Calculated properties

crystal  space group  case  functional  remark  result
SnPb₃  P4̄m2  -  GGA-PBE  -  density 7.296 g/cm³; mean distance to the nearest neighbour 3.000 Å; lattice constant a 4.941 Å; mean distance from the Sn site to its 4 nearest neighbours 2.987 Å
Ga₅AlP₃As₃  Cm  [100] axis strained uniaxially by -1%  GGA-PBEsol  -  hole mass (harmonic mean over directions) 0.173 m_e; energy relative to the unstrained cell 0.606 meV/atom; uniaxial stress, positive in tension -0.899 GPa
Ba₂MgFe₄Sn₄  Cmcm  -  GGA-PBE  -  net magnetic moment 0.9 μB/atom
In₄ISe₂S  Cm  under 1 GPa  DFT-LDA  -  density of states within about 0.2 eV of the Fermi level 0.428 states/eV per atom
WAl  Cmmm  -  GGA-PBEsol  -  density of states within about 0.2 eV of the Fermi level 0.489 states/eV per atom; mean Fermi velocity 6.806 10⁵ m/s
Cd₃CuSn₂O₈  Pm  -  SevenNet-l3i5 (machine-learned potential)  -  lowest optical phonon at the zone centre (negative if imaginary) 49.54 cm⁻¹
WVO4  I-4m2  started as Imm2  GGA-PBE  -  density 6.778 g/cm³; mean distance to the nearest neighbour 1.966 Å; lattice constant a 3.912 Å; lattice constant c 9.565 Å; shortest distance from W to another atom 1.947 Å
HfO₂  -  nanosheet  GGA-PBE  -  lattice constant a 3.239 Å; mean distance to the nearest neighbour 2.104 Å; height between the outermost atoms 1.929 Å; shortest distance from O to its first shell of neighbours 2.104 Å; longest distance from O to its first shell of neighbours 2.104 Å
WMoSTe3  P3m1  -1.2% biaxial strain in the (0001) plane  DFT-LDA  doubtful  mean electron effective mass 0.86 m_e
In₂GaAlN₄  Cm  +1.5% uniaxial deformation along [100], cell otherwise fixed  GGA-PBEsol  -  mean electron effective mass 0.08 m_e
PbTiN2  P4/nmm  -2.4% biaxial strain in the (100) plane  r2SCAN meta-GGA  -  lattice constant c 7.444 Å; density 8.354 g/cm³; mean distance to the nearest neighbour 2.025 Å; shortest distance from Pb to its first shell of neighbours 2.354 Å; longest distance from Pb to its first shell of neighbours 2.354 Å; strain normal to the (100) plane 2.420 %
WReS2Se2  P-6m2  +0.8% biaxial strain in the (11-20) plane  PBE+D3(BJ)  -  density of states within about 0.2 eV of the Fermi level 0.380 states/eV per atom; energy relative to the unstrained cell 0.878 meV/atom; mean in-plane stress, positive in tension 1.148 GPa